First-principles data

Rb4EuSi2Te6 in R3 / GGA-PBE / average volume per atom: 40.5 Å3/atom
NaB2F7 in R-3 / DD-r2SCANH / computed electronic band gap: 16.04 eV
Fe3O5 in Cmcm / r2SCAN+U / computed electronic band gap: 0.00 eV
CeSiO4 (cerium(IV) orthosilicate) in I4_1/amd / HSE06 hybrid DFT / computed smallest direct gap: 3.39 eV / crystal density: 5.14 g/cm³
Ca2MgP2 in Pmc2_1 / HSE06 hybrid DFT / magnetic moment: 0.00 μB/atom
Ta2VRe in P4/mmm / r2SCAN meta-GGA / crystal density: 15.55 g/cm³ / cohesive energy (E_coh): 7.33 eV atom⁻¹ / D(EF): 1.00 per eV per atom
GaO (gallium(II) oxide) in P2_1/m / HSE06 hybrid DFT / magnetic moment: 0.00 μB/atom
W4Si8N16Se3 in P1 / r2SCAN+rVV10 / decomposition energy (negative if stable): 23 meV per atom
FeRe2O6 in P42/mnm / r2SCAN meta-GGA / crystal density: 9.18 g/cm³ / cohesive energy (E_coh): 5.71 eV atom⁻¹ / D(EF): 0.315 per eV per atom
Hf5Ru11B4 in P4/m / r2SCAN meta-GGA / average volume per atom: 13.6 Å3/atom
GaCl (gallium(I) chloride) in Cmcm / GGA-PBE / average volume per atom: 26.2 Å3/atom
ZnNi2TeO6 in R3 / r2SCAN meta-GGA / computed electronic band gap: 1.44 eV